{"formula": "N in-diffusion at Si/Ti-terminated Ti5Si3(0001)", "case": "weakest-bound N_ads of 5 per cell (10.4 atoms nm⁻²), starting in the first 2.15 Å below the surface and ending 2.15–4.3 Å below it, both at minimum-energy sites, coadsorbates staying on the surface", "xc": "r²SCAN+rVV10 on rescaled rev-vdW-DF2 geometries", "remark": "not checked against measurements; the slab may have a lower magnetic state; metastable, as a structure with one of the layer's atoms under the surface lies lower; a lower minimum on the outer side makes the barrier from there higher; not the effective barrier, as the route passes a lower minimum that would trap the atom", "energy of the saddle point relative to the starting site (without zero-point energy) [eV]": 2.47}
{"formula": "outward diffusion of Cl at the Si-terminated IrSi(011) surface", "case": "axes b < a < c, 1.3 Cl atoms/nm², from its most stable site 2.15 to 4.3 Å deep to that up to 2.15 Å deep", "xc": "RPBE on rescaled rev-vdW-DF2 geometries", "remark": "not checked against measurements; a whole plane shifted sideways, so it may depend on the slab's size; metastable, as a structure with a displaced host atom lies lower; the saddle leads to a state with a displaced host atom; not the effective barrier, as the route passes a lower minimum that would trap the atom", "energy of the saddle point relative to the starting site (without zero-point energy) [eV]": 1.15}
{"formula": "inward H diffusion at the ε-TaN(10-11) surface with N termination", "case": "hydrogen at 1.2 atoms per nm², moving from its lowest energy minimum at depths up to 2.15 Å to its lowest at depths of 2.15 to 4.3 Å", "xc": "RPBE on rescaled rev-vdW-DF2 geometries", "remark": "not checked against measurements; the saddle leads to a state with a displaced host atom; not the effective barrier, as the route passes a lower minimum that would trap the atom", "energy of the saddle point relative to the starting site (without zero-point energy) [eV]": 1.10}
{"formula": "inward diffusion of O at the Ru(10-10) surface", "case": "1.4 O atoms/nm², from its most stable site up to 2.15 Å deep to that 2.15 to 4.3 Å deep", "xc": "RPBE on rescaled rev-vdW-DF2 geometries", "remark": "not checked against measurements; not the effective barrier, as the route passes a lower minimum that would trap the atom", "energy of the saddle point relative to the starting site (without zero-point energy) [eV]": 1.73}
{"formula": "H in-diffusion at the Ni-terminated δ-Ni2Si(100) surface", "case": "axis order b < a < c, weakest-bound atom of the adsorbed H layer, 9.6 nm⁻² or 5 per cell, with the others on the surface, most stable site (depth ≤ 2.15 Å) to most stable site (depth 2.15–4.3 Å)", "xc": "RPBE on rescaled rev-vdW-DF2 geometries", "remark": "not checked against measurements; not the effective barrier, as the route passes a lower minimum that would trap the atom", "energy of the saddle point relative to the starting site (without zero-point energy) [eV]": 0.60}
{"formula": "outward O diffusion at Pt(111)", "case": "O overlayer of areal density 10.6 nm⁻² (5 atoms per cell), most weakly held atom rising from its optimal site 2.15 to 4.3 Å beneath the surface to its optimal site no more than 2.15 Å beneath it, remainder left adsorbed", "xc": "RPBE on rescaled rev-vdW-DF2 geometries", "remark": "not checked against measurements; the layer reconstructs the surface, and other reconstructions may be lower; a whole plane shifted sideways, so it may depend on the slab's size; metastable, as a structure with a displaced host atom lies lower; the saddle leads to a state with a displaced host atom; not the effective barrier, as the route passes a lower minimum that would trap the atom", "energy of the saddle point relative to the starting site (without zero-point energy) [eV]": 0.18}